## initially bare α-MoO3(010), after adsorbing 7.0 HF per nm², 1.29 nm² cell
r²SCAN+rVV10 results
remark: a rebuilt layer, which a real surface needn't reach; from a provisional projection; the slab may be too thin
mean ICOHP of the intact back bonds to O before the modification (lifted surface Mo bonded to 5 F of the added atoms): -9.18 eV
mean ICOHP of the intact back bonds to O after the modification (lifted surface Mo bonded to 5 F of the added atoms): -12.18 eV

## amorphous HfO2 with 6.7 OH per nm², after adsorbing 3.3 HCl per nm², 1.20 nm² cell
r²SCAN+rVV10 results
remark: a rebuilt layer, which a real surface needn't reach; from a provisional projection; one patch of a glass that a learned potential made
mean ICOHP of the intact back bonds to O before the modification (surface Hf bonded to 1 Cl of the added atoms): -4.57 eV
mean ICOHP of the intact back bonds to O after the modification (surface Hf bonded to 1 Cl of the added atoms): -4.46 eV

## surface formed by adsorbing HCl on bare rutile TiO₂(110) at an areal density of 0.9 nm⁻², simulation cell with a 1.15 nm² cross-section parallel to the surface
r²SCAN+rVV10 results
remark: from a provisional projection; sensitive to the slab's thickness
mean ICOHP of the intact back bonds to O before the modification (surface Ti bonded to 1 Cl of the added atoms): -4.71 eV
mean ICOHP of the intact back bonds to O after the modification (surface Ti bonded to 1 Cl of the added atoms): -3.85 eV

## initially bare ZrO₂(-111) (monoclinic phase), 5.3 O/nm² exchanged, 2 Cl in for every O out, simulation cell with a 1.33 nm² cross-section parallel to the surface
r²SCAN+rVV10 results
remark: a rebuilt layer, which a real surface needn't reach; from a provisional projection
mean ICOHP of the intact back bonds to O before the modification (surface Zr bonded to 1 Cl of the added atoms): -4.14 eV
mean ICOHP of the intact back bonds to O after the modification (surface Zr bonded to 1 Cl of the added atoms): -4.19 eV

## MgO(100) slab with 11.4 HBr per nm² adsorbed on its originally bare surface, simulation cell with a 1.41 nm² cross-section parallel to the surface
r²SCAN+rVV10 results
remark: a rebuilt layer, which a real surface needn't reach; from a provisional projection
mean ICOHP of the intact back bonds to O before the modification (lifted surface Mg bonded to 3 Br of the added atoms): -1.41 eV
mean ICOHP of the intact back bonds to O after the modification (lifted surface Mg bonded to 3 Br of the added atoms): -1.15 eV

## initially bare amorphous InGaZnO4, after adsorbing 7.7 HBr per nm², 1.16 nm² cell
r²SCAN+rVV10 results
remark: a rebuilt layer, which a real surface needn't reach; from a provisional projection; one patch of a glass that a learned potential made
mean ICOHP of the intact back bonds to O before the modification (lifted surface In bonded to 3 Br of the added atoms): -5.23 eV
mean ICOHP of the intact back bonds to O after the modification (lifted surface In bonded to 3 Br of the added atoms): -3.56 eV

## restructured a-SiO₂ with OH groups after adsorption of 5.5 HF molecules per nm², simulation cell with a 1.45 nm² cross-section parallel to the surface
r²SCAN+rVV10 results
remark: a rebuilt layer, which a real surface needn't reach; from a provisional projection; one patch of a glass that a learned potential made
mean ICOHP of the intact back bonds to O before the modification (surface Si bonded to 1 F of the added atoms): -8.83 eV
mean ICOHP of the intact back bonds to O after the modification (surface Si bonded to 1 F of the added atoms): -9.17 eV